DFT results

Ru₂IrNb₃ in P4/mmm, No. 123 was studied in PET-OMat-S (machine-learned potential), where its energy of formation equals -0.25 eV per atom.